First-principles data

At the r2SCAN level, Mg₃PdGa₁₂ (No. 123) shows a 4d-projected electron count per Pd site in the occupied bands of 9.3, a normalized first moment of the occupied Pd 4d projected density of states about EF of -3.42 eV, a 4s-projected electron count per Ga site in the occupied bands of 1.3, a normalized first moment of the occupied Ga 4s projected density of states about EF of -5.73 eV, a 4p-projected electron count per Ga site in the occupied bands of 2.1 and a normalized first moment of the occupied Ga 4p projected density of states about EF of -4.11 eV.
According to r2SCAN, ZrRh (No. 63) has a 4d-projected electron count per Zr site in the occupied bands of 2.9, a normalized first moment of the occupied Zr 4d projected density of states about EF of -2.83 eV, a 4d-projected electron count per Rh site in the occupied bands of 8.3 and a normalized first moment of the occupied Rh 4d projected density of states about EF of -3.16 eV.
According to r2SCAN, Sr₂Cu₄GeSi₃ (No. 115) has a 3d-projected electron count per Cu site in the occupied bands of 9.7, a normalized first moment of the occupied Cu 3d projected density of states about EF of -3.51 eV, a 4s-projected electron count per Ge site in the occupied bands of 1.6, a normalized first moment of the occupied Ge 4s projected density of states about EF of -8.50 eV, a 4p-projected electron count per Ge site in the occupied bands of 3.2 and a normalized first moment of the occupied Ge 4p projected density of states about EF of -3.27 eV.
According to r2SCAN, Pt₄GaSi₃ (No. 6) has a 3p-projected electron count per Si site in the occupied bands of 2.7 and a normalized first moment of the occupied Si 3p projected density of states about EF of -5.01 eV.
At the r2SCAN level, LaMgNiSn2 (P4/nmm) shows a 5s-projected electron count per Sn site in the occupied bands of 1.4, a normalized first moment of the occupied Sn 5s projected density of states about EF of -7.64 eV, a 5p-projected electron count per Sn site in the occupied bands of 3.2 and a normalized first moment of the occupied Sn 5p projected density of states about EF of -2.62 eV.
At the r2SCAN level, La₈CoIrAu₂ (No. 10) shows a 5d-projected electron count per La site in the occupied bands of 2.2, a normalized first moment of the occupied La 5d projected density of states about EF of -1.51 eV, a 4f-projected electron count per La site in the occupied bands of 0.2, a normalized first moment of the occupied La 4f projected density of states about EF of -1.67 eV, a 3d-projected electron count per Co site in the occupied bands of 7.9 and a normalized first moment of the occupied Co 3d projected density of states about EF of -1.80 eV.
According to r2SCAN, Mg2Nb2Ir3 (R-3m) has a 4d-projected electron count per Nb site in the occupied bands of 4.2, a normalized first moment of the occupied Nb 4d projected density of states about EF of -3.43 eV, a 5d-projected electron count per Ir site in the occupied bands of 8.0 and a normalized first moment of the occupied Ir 5d projected density of states about EF of -3.42 eV.
According to r2SCAN, CaCuP₂ (No. 42) has a 3d-projected electron count per Cu site in the occupied bands of 9.7, a normalized first moment of the occupied Cu 3d projected density of states about EF of -3.27 eV, a 3p-projected electron count per P site in the occupied bands of 4.1 and a normalized first moment of the occupied P 3p projected density of states about EF of -3.06 eV.